{"formula": "H₂S adsorbed on the hydrogen-terminated Si₀.₅Ge₀.₅(100) surface with a (2×1) dimer reconstruction and a single H on each dimer atom", "case": "non-dissociative adsorption, θ = 0.82 nm⁻²", "xc": "HSE06-D3//r2SCAN+rVV10", "remark": "not checked against measurements; one random arrangement of the alloy", "adsorption energy E_ads (negative = exothermic) [eV]": -0.30}
{"formula": "α-cristobalite SiO₂(101) with 4.9 single Si-OH groups per nm²", "case": "reaction O-Hf(NEtMe)3* + iPrOH → O-Hf(NEtMe)2(OiPr)* + HNEtMe (co-reactant's ligand exchange; following O-H* + Hf(NEtMe)4 → O-Hf(NEtMe)3* + HNEtMe; the grafted Hf is bonded to one O and one OH of the surface), surface cell area 1.63 nm²", "xc": "r2SCAN+rVV10", "remark": "the saddle covers only part of the step", "ZPE shift of the forward reaction barrier, from the adsorbed state [eV]": -0.11, "ZPE correction to the apparent activation barrier, measured from the separated reactants [eV]": -0.07}
{"formula": "diamond cubic Si", "sg": "Fd-3m", "case": "C on Si's site next to Ga on Si's site, charge -1, atom: Ga with 1 C at 2.15 Å and 3 Si at 2.44 Å, part of the defect", "xc": "r2SCAN ΔSCF", "remark": "such values missed their lab check, which had only other elements; one k-point can split like atoms by about 0.3 eV", "ΔE_B(Ga 2p) relative to Ga_Si (q = -1) [eV]": 0.39, "initial-state contribution to the Ga 2p core-level shift relative to substitutional Ga on the Si site in charge state -1 [eV]": 0.23, "final-state contribution to the Ga 2p core-level shift relative to Ga on the Si site in charge state -1 [eV]": 0.16}
{"formula": "the gas-phase ligand exchange Ir(acac)(CO)2 + Al(C2H5)3 → Ir(C2H5)(CO)2 + Al(C2H5)2(acac)", "case": "acac: acetylacetonate", "xc": "r2SCAN-D4//ωB97X-D3(BJ)", "remark": "not checked against measurements", "ΔH_rxn at 298 K [kJ/mol]": -99.2}
{"formula": "bare TiN(100)", "case": "bis(ethylcyclopentadienyl)ruthenium adsorbed on a full inhibitor layer of benzotriazole (bound by benzotriazole → C6H4N3* + ½ H2; 5.0 per nm²), 1.78 nm² cell, gas at 10 Pa", "xc": "transition-state theory on optB88-vdW//r2SCAN+rVV10", "remark": "not checked against measurements; with estimated vibrations", "log10 of the equilibrium fractional coverage of the molecular (non-dissociated) precursor state at 250 °C, ignoring its reactions": -6.6}
{"formula": "amorphous In-Ga-Zn oxide (In:Ga:Zn = 3:1:2)", "case": "O atom (bonded to 3 In and 1 Zn; 3.56 Å from the defect) at interstitial H (charge -1; as H on metal; nearest metals In at 1.8 Å, Zn at 1.8 Å, In at 2.8 Å, Zn at 2.8 Å and Zn at 3.0 Å)", "xc": "LAK on r2SCAN geometries", "remark": "such values missed their lab check; a learned potential made the glass; usually not the lowest form at this charge; includes a lasting rearrangement of the glass", "electric quadrupole coupling constant C_Q of the O-17 nucleus [MHz]": 1.99}
{"formula": "Ru(0001), with a quarter layer of O in hcp hollows (2×2)", "case": "C atom (in C14H17Ru; bonded to 3 C and Ru; one of 2 alike) of the adsorbed product of the step Ru(EtCp)2 → C14H17Ru* + H* (Ru(EtCp)2 dissociates at a C-H bond of an ethyl's CH3), coverage 0.99 per nm²", "xc": "r2SCAN on r2SCAN+rVV10 geometries", "remark": "the product may have lower forms; the hole is probably overscreened in this small cell", "Bader atomic charge q(C) in the core-hole final state, hole charge counted [e]": -1.19, "adsorbate Bader electron gain in the core-hole state (overstates charge transfer)": 0.53}
{"formula": "single Mo atom on freestanding monolayer 1H-MoS₂ with an O_S substitutional defect in the upper face", "case": "at the site where it settles coming from above, 81 atoms per repeat unit of the sheet", "xc": "r2SCAN+rVV10", "HOMO energy referenced to vacuum at the atom-bearing face [eV]": -4.87, "bottom empty electronic level, measured from the vacuum level on the side where the atom sits [eV]": -4.25}
{"formula": "monoclinic gallium(III) oxide", "case": "O-O pair (Oᵢ–Oᵢ), charge -1, spin 1/2, about Ci symmetry, nucleus: Ga with 6 O at 1.92 to 2.08 Å, 4.4 Å from the atom with the most spin, mean of 2 alike", "xc": "DD-PBE0 on HSE06 geometries", "remark": "this charge is never the stable one; the isotropic part lacks core polarization", "⁶⁹Ga isotropic hyperfine coupling [MHz]": 5.47, "anisotropic part (A∥ − a_iso)/2 of the ⁶⁹Ga hyperfine interaction [MHz]": 0.96}
{"formula": "β-Si3N4", "sg": "P63/m", "case": "Ge on Si's site next to a vacancy of N, charge -2, spin 1/2, on the N site with 3 Si at a mean 1.74 Å, about Cs symmetry, nucleus: Si with 3 N at 1.75 to 1.80 Å and 1 Ge at 2.43 Å, 2.43 Å from the atom with the most spin, mean of 2 alike", "xc": "HSE06", "remark": "the isotropic part lacks core polarization", "²⁹Si principal hyperfine coupling constant (smallest in magnitude) [MHz]": -141, "²⁹Si hyperfine parameter A_2 (principal values ordered by magnitude) [MHz]": -146, "largest-magnitude principal value of the ²⁹Si hyperfine tensor [MHz]": -175}
{"formula": "low-density a-InGaZnO₄ model with ρ = 5.53 g·cm⁻³", "case": "O atom (bonded to 1 In, 1 Ga and 1 Zn at 1.86 to 2.11 Å), pristine structure from quench run 7", "xc": "LAK on r2SCAN geometries", "remark": "such values missed their lab check; a learned potential made the glass", "electric quadrupole coupling constant C_Q of the O-17 nucleus [MHz]": 4.05}
{"formula": "tetragonal (P42/nmc) Hf0.5Zr0.5O2 with Gd on 12.5% of the cation sites, Ce on 6.25% of the cation sites and compensating vacancies on 3.12% of the O sites", "case": "stress-free, one quasi-random Hf13Zr13Gd4Ce2O62 cell", "xc": "r2SCAN", "remark": "the same calculation in r2SCAN+rVV10 missed its lab check; the tetragonal cell is distorted, and is tetragonal only on average; nearer to cubic than to tetragonal", "mean static dielectric constant at fixed strain": 29.4, "smallest eigenvalue of the static ε_r tensor at zero strain change": 27.5, "intermediate principal low-frequency dielectric constant at constant strain, ionic plus electronic": 28.7, "highest principal static relative permittivity at constant strain": 31.9}